First-principles data

DFT (r2SCAN) predicts that WTeO₅ (P2₁, monoclinic) has a magnetic moment of 0.00 μB per atom.